First-principles data

Q: What does r2SCAN give for the (100) surface of half-Heusler YNiBi (F-43m) (ending in Ni over YBi, from the bulk band edges)?
A: The ionization potential is 3.71 eV.

Q: What does HSE06 give for the (112̄0) surface plane of rhombohedral Al1 Mg1 O4 Sc1 (R3m, #160) (terminated by Al1 Mg1 O4 Sc1 over Al1 Mg1 O4 Sc1, from the bulk band edges)?
A: The ionization potential is 6.67 eV.

Task: estimate the r2SCAN+rVV10 result for the (310) surface plane of orthorhombic Cd2 Hg1 S2 Se1 (Cmc2₁, #36) (terminated by Cd2 Hg1 S2 Se1 over Cd2 Hg1 S2 Se1, from the bulk band edges).
Answer: ionization potential 6.07 eV

Q: What does HSE06 give for the (112̄0) surface plane of hexagonal Ga1 Mn1 S7 Y3 (P6₃, #173) (terminated by Y over YS₂, from the bulk band edges)?
A: The ionization potential is 4.73 eV.

Task: estimate the HSE06 result for the (130) surface plane of orthorhombic As4 Ca3 (Fdd2, #43) (terminated by 2 As over 3 Ca, from the bulk band edges).
Answer: ionization potential 4.31 eV

Task: estimate the r2SCAN+rVV10 result for the (201̄) surface plane of monoclinic C₈H₁₀K₄O₁₃ (C2, #5) (terminated by H over O, from the bulk band edges).
Answer: ionization potential 4.98 eV

Task: estimate the r2SCAN+rVV10 result for the (0001) surface plane of rhombohedral Sb2 Sn1 Te4 (R3̄m, #166) (terminated by Te over Sb, from the bulk band edges).
Answer: ionization potential 4.62 eV

Q: What does HSE06 give for the (110) surface plane of monoclinic Cu2 Ga2 Se3 Te1 (C2, #5) (terminated by Se over Ga and Se, from the bulk band edges)?
A: The ionization potential is 5.61 eV.

Task: estimate the HSE06 result for the (0001) surface plane of rhombohedral Bi2 Ge1 Te4 (R3̄m, #166) (terminated by Te over Bi, from the bulk band edges).
Answer: ionization potential 5.18 eV

Task: estimate the HSE06 result for the (111̄) surface plane of monoclinic O4 Pd1 Se1 (C2/c, #15) (terminated by O (out of SeO₂) over SeO (out of SeO₂) and O, from the bulk band edges).
Answer: ionization potential 8.19 eV

Task: estimate the r2SCAN+rVV10 result for the (110) surface of HgCdSe2 (I-42d) (ending in HgCdSe2 over HgCdSe2, from the bulk band edges).
Answer: ionization potential 5.72 eV

Q: What does r2SCAN give for the (001) surface plane of CuMoO₄-III (P1̄, #2) (terminated by O over O and Mo, from the bulk band edges)?
A: The ionization potential is 8.36 eV.

Q: What does HSE06 give for the (0001) surface plane of hexagonal Ba3 O9 Ru2 Y1 (P6₃/mmc, #194) (terminated by half a plane of Y over 3 O, from the bulk band edges)?
A: The ionization potential is 2.69 eV.

Q: What does HSE06 give for the (110) surface of thortveitite-type In2Ge2O7 (C2/m) (ending in 2 O over In, from the bulk band edges)?
A: The ionization potential is 8.81 eV.

Q: What does r2SCAN give for the (010) surface plane of orthorhombic Ba1 Nb2 O6 (Pmma, #51) (terminated by half a plane of BaO₂ over Nb₂O₄, from the bulk band edges)?
A: The ionization potential is 5.65 eV.

Task: estimate the HSE06 result for the (001) surface plane of monoclinic O5 P1 Sb1 (C2/c, #15) (terminated by half a plane of Sb over O, from the bulk band edges).
Answer: ionization potential 8.82 eV

Q: What does r2SCAN+U give for the (011) surface plane of monoclinic Cr1 Cs2 F10 H4 (P2₁/c, #14) (terminated by HF (out of HF₂) over F (out of HF₂) and CsH₂F, from the bulk band edges)?
A: The ionization potential is 7.90 eV.

Q: What does r2SCAN+rVV10 give for the (110) surface plane of triclinic C₂₄H₂₂Na₂O₁₂P₄ (P1̄, #2) (terminated by H (out of H₃C₂PO) over 2 O, HO, half a plane of H, half a plane of H, HC, P, H₂C₂PO (out of H₃C₂PO) and C, from the bulk band edges)?
A: The ionization potential is 7.05 eV.

Q: What does r2SCAN give for the (011) surface of CuMg2(PO4)2 (P-1) (ending in Mg over O, from the bulk band edges)?
A: The ionization potential is 6.84 eV.

Task: estimate the HSE06 result for the (100) surface plane of tetragonal As1 F1 Sr1 Zn1 (P4/nmm, #129) (terminated by As1 F1 Sr1 Zn1 over As1 F1 Sr1 Zn1, from the bulk band edges).
Answer: ionization potential 3.91 eV

Task: estimate the r2SCAN+rVV10 result for the (100) surface of BaAg2Te2 (Pnma) (ending in Ba over Te, from the bulk band edges).
Answer: ionization potential 3.69 eV

Task: estimate the HSE06 result for the (001) surface plane of monoclinic Ag2 B2 S3 Se1 (C2, #5) (terminated by Ag over Se, from the bulk band edges).
Answer: ionization potential 5.34 eV

Task: estimate the HSE06 result for the (001) surface plane of tetragonal Ba1 O6 Sr1 Ti2 (P4/mmm, #123) (terminated by BaO over TiO₂, from the bulk band edges).
Answer: ionization potential 3.63 eV

Q: What does HSE06 give for the (110) surface plane of Ruddlesden-Popper Rb₂CdCl₄ (terminated by half a plane of Cl over Rb₂CdCl₂, from the bulk band edges)?
A: The ionization potential is 8.01 eV.